Simulation summary

ThRhSi3 in I4mm, (110) surface plane by r2SCAN → specific surface energy 1.44 J m-2
SrTa2Sb2O9 in I4/mmm, (105) surface plane by r2SCAN → specific surface energy 0.54 J m-2
Gd2Fe17C3 in R-3m, (12-32) surface by r2SCAN → specific surface energy 2.32 J m-2
Na2Sr2Ag15 in R-3m, (10-14) surface plane by r2SCAN → specific surface energy 0.79 J m-2
Li2SrBr4 in Pnma, (101) surface plane by r2SCAN → specific surface energy 0.19 J m-2
Y5InSe4 in I4/m, (001) surface plane by r2SCAN+rVV10 → specific surface energy 0.77 J m-2
ErMnAl in Imma, (011) surface by r2SCAN → specific surface energy 1.48 J m-2
YRh3C in Pm-3m, (110) surface plane by r2SCAN → specific surface energy 2.01 J m-2
Sc3Se2S2 in C2/m, (001) surface plane by r2SCAN+rVV10 → specific surface energy 0.66 J m-2
bridgmanite (MgSiO3) in Pnma, (121) surface by r2SCAN → specific surface energy 1.38 J m-2
Cu5GeP in P4/mmm, (100) surface plane by r2SCAN → specific surface energy 1.02 J m-2
Ni5Pt4 in I4/mmm, (101) surface plane by r2SCAN → specific surface energy 2.10 J m-2
MgCoNi in Imma, (211) surface plane by r2SCAN → specific surface energy 1.83 J m-2
TlSn2Se3 in P-3m1, (10-12) surface plane by r2SCAN+rVV10 → specific surface energy 0.32 J m-2
Zr2Co in I4/mcm, (101) surface plane by r2SCAN → specific surface energy 1.86 J m-2
MgHgGe2P4 in I-4, (100) surface plane by r2SCAN+rVV10 → specific surface energy 0.97 J m-2
ferroelectric SrBi2Nb2O9, (110) surface plane by r2SCAN+rVV10 (remark: perhaps lowered by a distortion) → specific surface energy 1.18 J m-2
Ag4SbSe5 in I4/m, (101) surface plane by r2SCAN → specific surface energy 0.39 J m-2
Ca2RuGa3 in P63/mmc, (10-10) surface by r2SCAN → specific surface energy 0.87 J m-2
rhombohedral BiAlO3 in R3c, (0001) surface plane by r2SCAN+rVV10 → specific surface energy 1.49 J m-2
monoclinic Y2O3 in C2/m, (401) surface by r2SCAN → specific surface energy 1.07 J m-2 [experiment: Y2O3 (monoclinic, C2/m): mean surface energy = 2.78 J/m² (surface enthalpy)]
YBiSe3 in R3m, (0001) surface plane by r2SCAN+rVV10 (remark: may be polar) → specific surface energy 0.20 J m-2
Li4FeSbTe2O12 in P1, (001) surface plane by r2SCAN (remark: may be polar) → specific surface energy 1.08 J m-2
Ba3In2P4 in C2/c, (101) surface plane by r2SCAN+rVV10 → specific surface energy 0.55 J m-2